DFT results

r²SCAN+rVV10 gives a loss peak (mostly the O-H stretch of weakly hydrogen-bonded OH bonded to Si; the lower in wavenumber of 2 such) in the infrared difference spectrum (after less before, reacting groups only, field normal to the surface, 20 cm-1 line width) of the step O-H* + HfI4 → O-HfI3* + HI on α-cristobalite SiO2(101) with 4.9 single silanols per nm² (1.6 nm² cell) (remark: such values missed their lab check in r2SCAN+rVV10; the product may have lower forms) an ω_harm of 3692 1/cm.